Simulation summary

1. TiFe3O6 [P1, No. 1]: r²SCAN+U mean phonon frequency (Fe) 228 cm-1, mean phonon frequency (Ti) 307 cm-1, mean phonon frequency (O) 430 cm-1
2. YCrSeO6 [P-31c]: r²SCAN+U mean phonon frequency (Y) 168 cm-1, mean phonon frequency (Cr) 339 cm-1, mean phonon frequency (Se) 330 cm-1, mean phonon frequency (O) 480 cm-1
3. Ba2Zr3O8 [C2/m]: r2SCAN meta-GGA mean phonon frequency (Ba) 106 cm-1, mean phonon frequency (Zr) 220 cm-1, mean phonon frequency (O) 402 cm-1
4. ScI3 [R-3]: r²SCAN+rVV10 mean phonon frequency (Sc) 191 cm-1, mean phonon frequency (I) 81 cm-1